intermetallic Ta<sub>2</sub>Ni<sub>3</sub>Rh (Amm2) by DFT-HSE06 (remark: doubtful: the cell and its end members may not have kept one structure) -> formation energy referenced to the Immm phases of TaRh<sub>2</sub> and TaNi<sub>2</sub> -25.66 meV/atom
TaNiRh (C2) by DFT (LDA) (remark: doubtful: it includes the strain energy of another functional's geometry) -> formation energy referenced to the Immm phases of TaRh<sub>2</sub> and TaNi<sub>2</sub> -27.66 meV/atom